{"formula": "bare W(110) versus AlN(0001), with NH₂ on three in four of the top Al atoms and NH₃ on the rest", "case": "initial uptake of tetrakis(dimethylamido)hafnium after the inhibitor aniline (100 Pa; a full layer wherever it stays), precursor gas at 10 Pa", "xc": "transition-state theory on optB88-vdW//r2SCAN+rVV10 (no better than guessing on published processes)", "remark": "r2SCAN+rVV10 missed its lab check on sticking probabilities; first steps on ideal surfaces, not a film's selectivity; this approach missed its lab check on selectivity; uptake on W(110) is rough", "log10[uptake rate on W(110) / uptake rate on AlN] at 150 °C": 2.9, "log10[uptake rate on W(110) / uptake rate on AlN] at 250 °C": 1.9, "log10[uptake rate on W(110) / uptake rate on AlN] at 350 °C": 1.2}